DD-RSH-CAM run on GaAl7N8 (space group Cm), Br dopant on a N site (BrN), ordered alloy, 4b site with 3 Al and 1 Ga nearest neighbors at an average distance of 1.90 Å finished: shortest Br–Al bond length, q = -1 = 2.34 angstrom, off-center displacement of Br (charge state -1) = 0.14 angstrom
r²SCAN run on Ga3AlP4 (space group P-43m), Br dopant on a P site (BrP), alloy with an ordered atomic arrangement finished: shortest Br–Al bond length, q = +2 = 2.59 angstrom, off-center displacement of Br (charge state +2) = 0.03 angstrom, shortest Br–Al bond length, q = +1 = 2.53 angstrom, off-center displacement of Br (charge state +1) = 0.05 angstrom, shortest Br–Al bond length, q = 0 = 2.46 angstrom, off-center displacement of Br (charge state 0) = 0.06 angstrom